With RPBE//r2SCAN+rVV10, we obtain for the etch step H(g) → H (on its neighbour Si), with the surface's Ge-Si parted (the first reaction of H• near the Ge-Si back bond of (*Si)2GeH2; once the site has reacted with 1 H2) on Si0.5Ge0.5(100) (2×1) reconstruction with one H on each atom of the dimers (at a site where one Si atom starts bonded to Si at 2.36, Ge at 2.38, Ge at 2.39, Ge at 2.40 Å, 1.22 nm² cell) (remark: not checked against measurements; one random arrangement of the alloy) a reaction energy from the separated reactants to the product of -0.96 eV.
With optB88-vdW//rev-vdW-DF2, we obtain for CH2C(O)CHC(CH2)O(a) → CH2C(CH)O(a) + CH2CO(a) on the nickel (111) surface (remark: not checked against measurements) a ΔE_rxn (species adsorbed separately) of 0.94 eV.
Calculations on C2H5(a) → CH3(a) + CH2(a) on the platinum (111) surface with RPBE//rev-vdW-DF2 (remark: not checked against measurements) yield a ΔE_rxn (species adsorbed separately) of 0.36 eV.
Calculations on Ir–ligand bond breaking in Ir(CH3C(CH2)CH3)(CO)3* to produce Ir(CO)3* + CH3C(CH2)CH3* on the Al/Ir-terminated IrAl(110) slab with optB88-vdW//rev-vdW-DF2 (remark: this method puts whole depositions too far uphill) yield a ΔE_rxn (species adsorbed separately) of -0.44 eV.
With r2SCAN+rVV10, we obtain for the etch step (*O)3Si(OH) + HF(g) → (*O)2SiF(OH) + *OH (HF breaking the Si-O back bond) on a-SiO2 with a free-OH surface coverage of 1.4 groups/nm² (Si site with initial Si-O bond lengths of 1.62, 1.64, 1.64 and 1.66 Å, cleavage of the 1.64 Å bond, 1.45 nm² surface cell) (remark: not checked against measurements; one patch of a glass that a learned potential made; one site of one small amorphous model; the surface is metastable, as it has a lower form) a reaction energy from separated reactants to product of -0.16 eV and an E(product) − E(separated reactants) at the best site found of -2.32 eV.
Calculations on decomposition of adsorbed CNH to adsorbed NH and adsorbed atomic carbon on Al-terminated Al3Ti(110) with rev-vdW-DF2 (remark: not checked against measurements) yield a ΔE_rxn (species adsorbed separately) of -0.89 eV.
With optB88-vdW//rev-vdW-DF2, we obtain for the reaction CH3CH2CH2* → CH3CH2CH* + H* on Si-terminated hexagonal MoSi2(10-11) (remark: not checked against measurements) a ΔE_rxn (species adsorbed separately) of -0.07 eV.
With rev-vdW-DF2, we obtain for the decomposition of chemisorbed or physisorbed CH3CH(CH3)NCHCH3 to surface-bound CH3CH(CH3)NCCH3 and H on Al/Ni-terminated NiAl(110) (remark: not checked against measurements) a ΔE_rxn (species adsorbed separately) of -0.15 eV.
Calculations on the reaction HfCp(NMe2)3 → C11H22HfN3* + H* (by C-H scission; HfCp(NMe2)3 = (cyclopentadienyl)tris(dimethylamido)hafnium) at a full inhibitor layer of diethyl sulfide (bound by Et2S → C2H5S* + C2H5*; 2.5 per nm²) on bare Ru(0001) surface (in-plane cell area 1.57 nm²) with rev-vdW-DF2//r2SCAN+rVV10 (remark: not checked against measurements; the inhibitors move aside, over an unknown barrier) yield a ΔEr for forming the adsorbed products from the non-interacting reactants of 0.36 eV.
Calculations on the reaction O-H* + AlEt3 → O-AlEt2* + C2H6 (first ligand exchange) on hydroxylated monoclinic HfO2(-111), with 2.3 terminal OH and 2.3 bridging OH per nm² (1.31 nm² cell) with RPBE//r2SCAN+rVV10 (remark: not checked against measurements; other bonds change too) yield an E(separated products) − E(separated reactants) of -1.61 eV and an energy change from separated reactants to products still adsorbed on the surface of -0.99 eV.
With PBE0-D3(BJ) on r2SCAN+rVV10 geometries, we obtain for the reaction Ti-O + H2 → Ti-H + H-O of one molecule with one Ti-O bond in TiO2 with an amorphous structure (a single typical 1.92 Å bond between the attacked Ti (bound to 6 O) and the leaving O (bound to 3 Ti, angles to the bond 97° and 155°)) (remark: the same calculation in r2SCAN+rVV10 missed its lab check on reaction energies; a learned potential made the glass; the search is unsure in glasses with a metal; reducing the cations instead may be far more favourable; the attacked bond doesn't fully break) a reaction energy relative to the gas-phase molecule and the pristine glass (negative = exothermic) of 1.10 eV.
Calculations on the reaction Hf(NMe2)4 → Hf(NMe2)3* + NMe2* (Hf(NMe2)4 = tetrakis(dimethylamido)hafnium) at a full inhibitor layer of methanesulfonic acid (bound by MeSO3H → CH3SO3* + ½ H2; 5.4 per nm²) on bare Cu(111) surface (in-plane cell area 1.48 nm²) with rev-vdW-DF2//r2SCAN+rVV10 (remark: not checked against measurements; other bonds change too; the inhibitors move aside, over an unknown barrier; the reference layer relaxed to a lower form) yield a ΔEr for forming the adsorbed products from the non-interacting reactants of 0.47 eV.
Calculations on the etch step *AlCl + *Cl → AlCl2(g) (the Al is an adatom, and takes Cl from the terrace) on RuAl(110) with 1.0 Cl per nm² on its terrace (1.00 nm² cell) with r2SCAN+rVV10 (remark: not checked against measurements; r2SCAN+rVV10's magnetism here may be an artefact) yield a reaction energy excluding product desorption of 0.27 eV.
Calculations on the reaction Cl* + H* → HCl(g) (recombinative desorption) at two neighbouring rebonded atoms at a step's foot (Si-Cl and Si-H) on otherwise Cl-covered Si(001)-2×1 with rebonded SB steps (4.73 nm² cell) with HSE06-D3(BJ)//r2SCAN+rVV10 with a ωB97M-V cluster correction (remark: not checked against measurements) yield a surface reaction energy excluding product desorption of 2.92 eV.
Calculations on the reaction Si-N + HF → Si-F + H-N of one molecule with one Si-N bond in a-SiN:H ([H] = 20 at.%, cell composition Si44N62H26) (a single typical 1.8 Å bond between the attacked Si (bound to 4 N) and the leaving N (bound to 3 Si, angles to the bond 113° and 140°)) with PBE0-D3(BJ) on r2SCAN+rVV10 geometries (remark: the same calculation in r2SCAN+rVV10 missed its lab check on reaction energies; the glass is a bond-switching model; the attacked bond doesn't fully break) yield a reaction energy relative to the gas-phase molecule and the pristine glass (negative = exothermic) of 0.54 eV.
With r2SCAN+rVV10//rev-vdW-DF2, we obtain for the reaction Si(CH3)3(N(CH3)2)* → Si(CH3)2(N(CH3)2)* + CH3* on W(110) (remark: not checked against measurements) a ΔE_rxn (species adsorbed separately) of -1.79 eV.
With RPBE//rev-vdW-DF2, we obtain for the loss of one O atom from adsorbed OSiO to the Rh(111) surface, leaving SiO* and O* (remark: not checked against measurements) a ΔE_rxn (species adsorbed separately) of -0.19 eV.
With r2SCAN+rVV10//rev-vdW-DF2, we obtain for the reaction CCCCC* → CCC* + C2* on Al-terminated γ-TiAl(110) (remark: not checked against measurements; the slab's lower magnetic state isn't used) a ΔE_rxn (species adsorbed separately) of 0.16 eV.
With RPBE//r2SCAN+rVV10, we obtain for the reaction SiH2* → SiH* + H* (decomposition of an adsorbed fragment; the group's H moves to a surface Ge atom that is two bonds from its site) bridging the two atoms of one dimer (Ge and Ge) on otherwise clean Ge(001)-2×1 under −1.5% in-plane strain (in-plane supercell area 2.48 nm²) (remark: not checked against measurements) an energy change of the reaction of 0.35 eV.
With RPBE//rev-vdW-DF2, we obtain for the reaction Al(CH3)Cl2* → AlCl2* + CH3* on Mo(321) (remark: this method puts whole depositions too far uphill) a ΔE_rxn (species adsorbed separately) of -0.59 eV.
Calculations on the reaction AlH2Cl* → AlH2* + Cl* on Ir(111) with r2SCAN+rVV10//rev-vdW-DF2 (remark: this method puts whole depositions too far uphill; a bond is so stretched that an adsorbate may be little more than its pieces) yield a ΔE_rxn (species adsorbed separately) of 1.13 eV.
Calculations on the ligand transfer F* + Hhfac → hfac* + HF, which hands hfac to the added Hf atom (originally bonded to 6 F) on (100) surface of HfF4 with one extra HfF4 unit (1.52 nm² slab cell) with ωB97M-V//r2SCAN+rVV10 (remark: not checked against measurements; the product has a lower form) yield an energy of reaction between the separated reactants and the separated products of -0.34 eV and a ΔE_des of the gaseous product of 0.50 eV.
Calculations on the reaction Ru(tmm)(CO)3 → Ru(tmm)(CO)2* + CO* (Ru(tmm)(CO)3 = tricarbonyl(trimethylenemethane)ruthenium) at a full inhibitor layer of trichloro(propyl)silane (bound by Si(nPr)Cl3 → SiC3H7Cl2* + Cl*; 1.7 per nm²) on clean TiN(100) (in-plane cell area 1.78 nm²) with optB88-vdW//r2SCAN+rVV10 (remark: not checked against measurements) yield a ΔEr for forming the adsorbed products from the non-interacting reactants of -0.62 eV.
Calculations on the reaction CH3* + H* → CH4(g) (recombinative desorption) at two bonded surface atoms (Ga-CH3 and P-H) on otherwise bare In0.5Ga0.5P(110) (in-plane supercell area 1.36 nm²) with rev-vdW-DF2//r2SCAN+rVV10 (remark: not checked against measurements; one random arrangement of the alloy) yield a ΔE_rxn (separated products) of -0.01 eV, a surface reaction energy excluding product desorption of -0.15 eV and an energy of desorption of the gaseous product of 0.14 eV.
With rev-vdW-DF2, we obtain for the reaction CH2* → CH* + H* on Si-terminated CoSi2(111) (remark: not checked against measurements) a ΔE_rxn (species adsorbed separately) of 0.75 eV.
With r2SCAN on r2SCAN+rVV10 geometries, we obtain for the reaction Si-C + HF → Si-F + H-C of one molecule with one Si-C bond in hydrogenated amorphous silicon carbide (SiC:H) with 42% H (modelled as Si40C44H60) (at one 1.9 Å bond picked for a low transition state, with the attacked Si bonded to 4 C, and the leaving C to 4 Si at angles of 84°, 104° and 136° to the bond) (remark: the same calculation in r2SCAN+rVV10 missed its lab check on reaction energies; the glass is a bond-switching model) a reaction energy relative to the gas-phase molecule and the pristine glass (negative = exothermic) of -1.01 eV.
Calculations on SiCl3F(a) → SiCl3(a) + F(a) on the Si-terminated (110) face of Mo5Si3 with optB88-vdW//rev-vdW-DF2 (remark: not checked against measurements) yield a ΔE_rxn (species adsorbed separately) of -0.62 eV.
Calculations on the reaction Be (adatom) + In (top layer) → Be (top layer) + In (adatom) (an adatom's exchange into the top layer) on clean InAs(110) surface (in-plane supercell area 1.57 nm²) with ωB97M-V//r2SCAN+rVV10 (remark: not checked against measurements) yield an energy change of the reaction of -1.23 eV.
With RPBE//rev-vdW-DF2, we obtain for OSiO(ads) → SiO(ads) + O(ads) on Si-terminated tetragonal WSi2(112) (remark: not checked against measurements; the surface itself rearranges) a ΔE_rxn (species adsorbed separately) of 0.79 eV.
Calculations on the reaction N-H* + SiHCl3 → N-SiHCl2* + HCl on amorphous Si3N4 with 4.3 NH2 and 4.3 NH per 100 Å² of surface (in-plane cell area 1.16 nm²) with rev-vdW-DF2//r2SCAN+rVV10 (remark: not checked against measurements; its edge-sharing tetrahedra may be unusually reactive; one patch of a glass that a learned potential made; the adsorbed by-product has given its proton to another atom; the slab has a lower form) yield a ΔEr for forming the adsorbed products from the non-interacting reactants of -0.86 eV and an energy required to desorb the gaseous product of 0.78 eV.
Calculations on the reaction Al(CH3CH(CH2)CH3)2* + ScCp2Cl* → Al(CH3CH(CH2)CH3)2Cl* + ScCp2* on Al/Sc-terminated Al3Sc(111) with RPBE//rev-vdW-DF2 (remark: this method puts whole depositions too far uphill) yield a ΔE_rxn (species adsorbed separately) of 0.60 eV.
Calculations on bond scission in CH3NCH2* yielding CH3NCH* + H* on Si-terminated TiSi(210) (axes chosen so that b < c < a) with r2SCAN+rVV10//rev-vdW-DF2 (remark: not checked against measurements) yield a ΔE_rxn (species adsorbed separately) of 0.25 eV.